| compound | space group | case | method | result |
|---|---|---|---|---|
| orthorhombic Hg1 N2 Si1 | Pna2₁, No. 33 | at 2.5 GPa | PBE | computed smallest direct gap 1.069 eV |
| MnPTe3 | C2/m | -1% biaxial strain in the (001) plane | rev-vdW-DF2 | longest distance from P to its first shell of neighbours 2.195 Å; strain normal to the (001) plane 0.874 % |
| cubic Pb3 Y1 | Pm3̄m, No. 221 | - | PBEsol | density of states within about 0.2 eV of the Fermi level 0.589 states/eV per atom; shear modulus (Hill average) 12.40 GPa; Young's modulus (Hill average) 34.67 GPa; elastic constant C11 62.95 GPa; elastic constant C12 53.36 GPa; elastic constant C44 22.93 GPa |
| tetragonal Au1 Pb4 Rh1 | I422, No. 97 | biaxially strained by +1% in the (001) plane | PBE | density of states within about 0.2 eV of the Fermi level 0.556 states/eV per atom; energy relative to the unstrained cell 1.452 meV/atom; mean in-plane stress, positive in tension 1.026 GPa |